- CrMoTi2 [Fm-3m]: DFT-LDA (remark: not the ground state) magnetic moment per atom 0.6 μ_B/atom